Calculated properties

Formula & Space group & System & Functional & Remark & Result \\
\hline
shorted metal-ferroelectric-metal structure of Pca2_1 ZrO$_2$(001) with C-terminated TaC(111) as top and bottom electrodes & - & abrupt monodomain MFM stack, ferroelectric of 8 cation layers, rs-TaC strained to its lattice, P with respect to cubic fluorite & TASK on r2SCAN+rVV10 geometries & not checked against measurements; an electrode reconstructed & out-of-plane electric field in the film (negative if it opposes the polarization) 0.2 MV/cm \\
C$_6$H$_6$ adlayer on the Al-terminated Al$_3$Ti(110) surface & - & 1.87 nm² of surface per periodic cell & optB88-vdW//rev-vdW-DF2 & not checked against measurements; a forced packing, past saturation & mean adsorption energy per adsorbate (negative if bound) (3.2 per nm²) 0.14 eV \\
bare Ru(0001) versus amorphous HfO2 with 6.7 OH per nm² & - & initial uptake of (cyclopentadienyl)tris(dimethylamido)hafnium after the inhibitor thiophene (100 Pa; a full layer wherever it stays), precursor at 10 Pa & transition-state theory on optB88-vdW//r2SCAN+rVV10 (no better than guessing on published processes) & r2SCAN+rVV10 missed its lab check on sticking probabilities; first steps on ideal surfaces, not a film's selectivity; one patch of a glass that a learned potential made; this approach missed its lab check on selectivity; uptake on Ru(0001) is rough & log10 of the uptake rate on Ru(0001) over that on HfO2 (150 °C) -6.8; log10 of the uptake rate on Ru(0001) over that on HfO2 (250 °C) -7.6; log10 of the uptake rate on Ru(0001) over that on HfO2 (350 °C) -8.2 \\
tetragonal (P4mm) BaTiO$_3$(001) sandwiched between SrO-terminated SrVO$_3$(001) electrodes under short-circuit conditions & - & 17 cation planes thick, ending in TiO2, cubic perovskite SrVO3 strained to fit the film, abrupt single-domain model, planes counted from the interface that the polarization points away from & r2SCAN+rVV10 & not checked against measurements & density of states at the Fermi level in cation plane 7 0.00072 per eV per cation; density of states at the Fermi level in cation plane 8 3.5e-05 per eV per cation; density of states at the Fermi level in cation plane 9 0.0047 per eV per cation; density of states at the Fermi level in cation plane 10 0.00019 per eV per cation; density of states at the Fermi level in cation plane 11 0.026 per eV per cation; density of states at the Fermi level in cation plane 12 0.00077 per eV per cation \\
fluorinated β-phase Ga$_2$O$_3$(010) with 11.6 F per square nanometre & - & ligand transfer F* + SnCl4 → Cl* + SnFCl3, which hands Cl to a top Ga atom (originally bonded to 3 F and 2 O), simulation cell with a 1.37 nm² cross-section parallel to the surface & rev-vdW-DF2//r2SCAN+rVV10 & r2SCAN+rVV10 missed its lab check on barriers; a higher saddle may lie on the way; a lower path may exist; the barrier may be largely the molecule's release from another site; the surface is metastable, as it has a lower form & activation barrier (from the adsorbed state) 0.64 eV; transition-state energy (relative to the separated reactants) -0.44 eV; reverse barrier (from the adsorbed products) 0.68 eV; overall barrier (largest rise from any state to a later one, desorption included) 1.06 eV \\
gas-phase reaction Cr(CO)5(NMe3) → Cr(CO)5 + NMe3 & - & - & a collision-limit estimate on PBE0-D3(BJ) & not checked against measurements & log10 of an upper bound on the high-pressure rate constant in s⁻¹ (200 °C) 6.2; log10 of an upper bound on the high-pressure rate constant in s⁻¹ (300 °C) 8.5; log10 of an upper bound on the high-pressure rate constant in s⁻¹ (400 °C) 10.2 \\
gas-phase EI fragmentation of Ca(allyl) giving Ca⁺ + allyl• + 2e⁻ & - & - & B2GP-PLYP-D3(BJ)//ωB97X-D3(BJ) & not checked against measurements & thermochemical threshold energy at 0 K 7.49 eV \\
AlH$_2$–N(CH$_3$)$_2$ bond cleavage in adsorbed AlH$_2$(N(CH$_3$)$_2$), leaving AlH$_2$* and N(CH$_3$)$_2$*, on the Al/Ir-terminated (110) surface of IrAl & - & - & RPBE//rev-vdW-DF2 & this method puts whole depositions too far uphill; a bond is so stretched that an adsorbate may be little more than its pieces & reaction energy (each species adsorbed separately) 1.20 eV \\
gas-phase reaction cyclo[C(CH3)(SiH3)CHCHCHCH] → cyclo[C(SiH3)CHCHCHCH] + CH3 & - & - & CCSD(T)//PBE0-D3(BJ) & not checked against measurements & reaction enthalpy at 298 K 300.2 kJ/mol \\
an O vacancy in amorphous In-Ga-Zn oxide (In:Ga:Zn = 3:1:2) & - & 168-atom sample no. 4 & HSE06 + transition-state theory with r2SCAN prefactors & a learned potential made the glass; not checked against measurements; corrected for the glass's own relaxation & log10 of the defect's diffusivity in cm²/s (charge +2, at 100 °C) -24.3; log10 of the defect's diffusivity in cm²/s (charge +2, at 200 °C) -19.3; log10 of the defect's diffusivity in cm²/s (charge +2, at 300 °C) -16.0; log10 of the defect's diffusivity in cm²/s (charge +2, at 400 °C) -13.7 \\
clean W(110) & - & trichloro(cyclopentadienyl)hafnium adsorbed on a full inhibitor layer of butanethiol (bound by BuSH → C4H9* + S* + ½ H2; 2.7 per nm²), cell footprint 1.48 nm² & rev-vdW-DF2//r2SCAN+rVV10 & not checked against measurements & molecular adsorption energy (negative if bound) -0.68 eV \\
Si(110) covered with hydrogen except at the reacting site & - & band of the wag of BH2 bonded to Si (one mode per cell) at the reacting site after the step BH3(g) → BH2* + H* (at two bonded surface atoms (bare Si and bare Si)), cell covering 1.3 square nanometres & r2SCAN+rVV10 & the product may have lower forms & harmonic wavenumber 872 cm-1; harmonic wavenumber with D in place of H 691 cm-1 \\
amorphous In-Ga-Zn-O (In:Ga:Zn = 1:1:4) & - & O atom (bonded to 1 In and 3 Zn; 3.65 Å from the defect) at an O vacancy holding one H (charge -1; as H on metal; the missing O was bonded to 4 Zn; nearest metals Zn at 1.1 Å, Zn at 1.6 Å, Zn at 2.2 Å, Zn at 3.2 Å and Zn at 3.3 Å) & LAK on r2SCAN geometries & such values missed their lab check; a learned potential made the glass; metals trap two of the electrons, and in HSE06 such forms are almost never as stable as charge +1; includes a lasting rearrangement of the glass & quadrupole coupling C_Q of ¹⁷O 1.61 MHz \\
wurtzite AlN alloyed with Ca and Ti at 4.17% and 4.17% of the cation sites, respectively & - & zero external stress, random alloy modelled by one Al$_{44}$Ca$_2$Ti$_2$N$_{48}$ SQS & r2SCAN+rVV10 & - & longitudinal sound speed along c at open circuit 10.51 km/s \\
amorphous In-Ga-Zn-O (In:Ga:Zn = 5:1:3) & - & In atom (bonded to 6 O; 3.37 Å from the defect) at interstitial H (charge +1; as a hydroxyl; nearest metals In at 2.3 Å, In at 2.5 Å, In at 2.6 Å, Ga at 2.6 Å and In at 3.2 Å) & r²SCAN & not checked against measurements; a learned potential made the glass; without the cell's charged background, about 0.2 eV higher per unit of positive charge; with the core hole its sign may differ & initial-state In 1s binding-energy shift (relative to its element's mean in the defect-free film) 0.07 eV; initial-state In 1s binding-energy shift (relative to the same atom without the defect) 0.09 eV \\
(001)-oriented monoclinic HfO$_2$ between two (111)-oriented TiN electrodes & - & Hf atom (bonded to 5 O at 1.99 to 2.39 Å and 1 Ti at 2.96 Å; 2.7 Å into the monoclinic HfO2(001) from the electrode's outer plane) in a stack & r2SCAN ΔSCF & atoms' shifts narrowly missed their lab check; one small model of the interface; a final state screened by an electron from the metal, up to 1 eV under the poorly screened one; the oxide's binding energies are probably too high & difference of the Hf 4f binding energy from that of gaseous HfF4 (the solid's counted from the Fermi level, and the gas's from the vacuum level) -8.85 eV \\
bare TiSi$_2$(001) in the C54 phase & - & reaction MoO2Cl2 → MoOCl2* + O* at a full inhibitor layer of aniline (bound by aniline → C6H6N* + H*; 4.5 per nm²), cell footprint 1.57 nm² & optB88-vdW//r2SCAN+rVV10 & not checked against measurements; the slab has a lower form; the top may be a constrained point on the way into the layer & transition-state energy (relative to the separated reactants) 0.86 eV; shift of the transition-state energy by the inhibitor (inhibited less uninhibited surface, each at its best site) 5.81 eV \\
formation of [NbO(C2H4NO2)(OH)2(H2O)] from [NbO(OH)3(H2O)2] and C2H5NO2 in aqueous solution with release of 2 H2O & - & ligand, in any protonation state: glycinate & ωB97M-V/C-PCM//B3LYP-D4 with no outer waters & not checked against measurements, and ωB97M-V/SMD's mean absolute error on binding constants is 8.1 log units & log10 of the equilibrium constant at 25 °C 10.1 \\
clean Rh(111) & - & surface Rh atom (bonded to 9 Rh, and to Br of the adsorbate; 0.1 Å above the adsorbate-free surface's top heavy atom) beside intact adsorbed HBr, surface coverage 1.01 nm⁻² & r2SCAN on r2SCAN+rVV10 geometries & at best metastable, as a reacted form is lower & Bader charge of Rh (ground state) 0.00 e; Bader charge of Rh (with the core hole, counting its charge) -0.11 e \\
Ru(acac)2(CO)2 adsorbed on Ru(0001) precovered with 13.2 Al per nm² & - & 1.59 nm² cell, acac: acetylacetonate & rev-vdW-DF2 & the surface itself rearranges; the search may have missed a lower arrangement of the layer & net Bader charge on the adsorbate -3.26 e; work function change on adsorption -0.58 eV; highest harmonic wavenumber of the adsorbate 3108 cm-1 \\
amorphous InGaZnO$_4$ quenched at 3 K/ps & - & O atom (bonded to 2 In and 2 Ga; 2.71 Å from the defect) at interstitial H (charge -1; as H on metal; nearest metals In at 1.8 Å, Ga at 2.1 Å, Ga at 2.6 Å, Ga at 2.8 Å and Ga at 2.8 Å) & LAK on r2SCAN geometries & such values missed their lab check; a learned potential made the glass; usually not the lowest form at this charge; includes a lasting rearrangement of the glass & quadrupole coupling C_Q of ¹⁷O -4.12 MHz \\
reaction BCl(NH$_3$)(g) → BCl(g) + NH$_3$(g) & - & - & r2SCAN-D4//ωB97X-D3(BJ) & not checked against measurements & bond dissociation energy at 0 K 0.35 eV \\
2×1-reconstructed Ge(100) with both atoms of each dimer terminated by one H apiece & - & reaction SiH4 → SiH3* + H*, cell footprint 1.28 nm², gas pressure set to 10 Pa & transition-state theory on r2SCAN+rVV10 & this method missed its lab check on sticking probabilities; with estimated vibrations & log10 of the prefactor of the reaction from the adsorbed state in s⁻¹ (250 °C) 12.6; log10 of the rate constant of the reaction from the adsorbed state in s⁻¹ (250 °C) -5.9 \\
amorphous In-Ga-Zn oxide (In:Ga:Zn = 1:2:1) & - & O atom (bonded to 2 In and 1 Ga; 2.57 Å from the defect) at an O vacancy holding two H (charge 0; as two H on metals; the missing O was bonded to 1 In, 2 Ga and 1 Zn; nearest metals Ga at 1.8 Å, Ga at 2.1 Å, In at 2.1 Å, Zn at 2.6 Å and Zn at 3.6 Å) & r²SCAN & such values missed their lab check; a learned potential made the glass & quadrupole coupling C_Q of ¹⁷O 5.11 MHz; field-gradient asymmetry η 0.51 \\
a-In-Zn-O (cation ratio In:Zn = 5:1) & - & In atom (bonded to 5 O; 3.57 Å from the defect) at interstitial H (charge +1; as a hydroxyl; nearest metals In at 2.4 Å, In at 2.5 Å, In at 2.6 Å, In at 2.8 Å and In at 3.3 Å) & r²SCAN & not checked against measurements; a learned potential made the glass; without the cell's charged background, about 0.2 eV higher per unit of positive charge; with the core hole its sign may differ & initial-state In 1s binding-energy shift (relative to its element's mean in the defect-free film) 0.10 eV; initial-state In 1s binding-energy shift (relative to the same atom without the defect) -0.03 eV \\
4H-SiC & P63mc & Cl on C's site next to a vacancy of Si, 4H polytype, charge +1, spin 1, on the hexagonal site of Si and the quasi-cubic site of C, about Cs symmetry, nucleus: Si with 4 C at 1.83 to 1.91 Å, 3.18 Å from the atom with the most spin, mean of 2 alike & r2SCAN on HSE06 geometries & - & net spin on the atom (in its Voronoi cell) 0.001 electrons \\
Zr$_3$Al(100) surface Al vacancy (L12, Al/Zr-terminated) & - & terminating atoms displaced, lowest energy found at the periodicity of the truncated bulk & GGA-PBEsol & the same calculation in r2SCAN missed its lab check on pure metals' adatoms & migration barrier 1.64 eV; activation energy of diffusion, formation plus migration (stoichiometric crystal at 300 °C) 2.67 eV \\
AlN(0001) with three NH$_2$ and one NH$_3$ per four surface Al atoms & - & reaction N-H* + MoO2Cl2 → N-MoOCl2(OH)*, cell footprint 1.00 nm² & optB88-vdW//r2SCAN+rVV10 & r2SCAN+rVV10 missed its lab check on barriers; a higher saddle may lie on the way; other bonds change too; the polar slab has an unscreened field & transition-state energy (relative to the separated reactants) -0.35 eV \\
H–O bond scission of OH* to H* + O* over the Al/Co termination of CoAl(110) & - & - & harmonic transition-state theory on rev-vdW-DF2 & this method missed its lab check on barriers & log10 of the forward rate constant in s⁻¹ (200 °C) 6.0; log10 of the forward rate constant in s⁻¹ (300 °C) 7.3; log10 of the forward rate constant in s⁻¹ (400 °C) 8.2; log10 of the backward rate constant in s⁻¹ (300 °C, per site at unit coverages) 0.6 \\
RuAl (ruthenium aluminide) & Pm$\bar{3}$m & sheared along [001] on (110) with all other stress components relaxed to a constant 2 GPa hydrostatic tension, stress and strain in excess of their hydrostatic values & r²SCAN & run without spin, though a magnetic state lies lower at the highest stress; past the first instability in r2SCAN & shortest Ru-Al distance (among the unstrained crystal's neighbours, at the highest stress) 2.45 Å; longest Ru-Al distance (among the unstrained crystal's neighbours, at the highest stress) 2.97 Å; shortest Ru-Ru distance (among the unstrained crystal's neighbours, at the highest stress) 2.97 Å; longest Ru-Ru distance (among the unstrained crystal's neighbours, at the highest stress) 3.09 Å; shortest Al-Al distance (among the unstrained crystal's neighbours, at the highest stress) 2.97 Å; longest Al-Al distance (among the unstrained crystal's neighbours, at the highest stress) 3.09 Å \\
CaF$_2$ (calcium fluoride) & Fm$\bar{3}$m & fluorite phase, (001)[100] shear deformation with the remaining strain components free to relax & r²SCAN & past the first instability in r2SCAN & strain normal to the plane (at 24.5% shear strain) 1.3 %; strain normal to the plane (at 28% shear strain) 2.0 %; strain normal to the plane (at 31.5% shear strain) 2.9 %; strain normal to the plane (at 35% shear strain) 3.9 %; strain normal to the plane (at 38.5% shear strain) 5.1 %; strain normal to the plane (at 42% shear strain) 6.4 % \\
amorphous In-Ga-Zn-O (In:Ga:Zn = 2:1:1) & - & In atom (bonded to 5 O; 3.94 Å from the defect) at interstitial H (charge -1; as a hydroxyl; nearest metals Zn at 2.4 Å, Ga at 2.9 Å, In at 2.9 Å, In at 2.9 Å and In at 3.0 Å) & LAK on r2SCAN geometries & such values missed their lab check, which had only other elements; a learned potential made the glass; it may ionize in a larger cell; metals trap two of the electrons, and in HSE06 such forms are almost never as stable as charge +1 & quadrupole coupling C_Q of ¹¹⁵In -317 MHz \\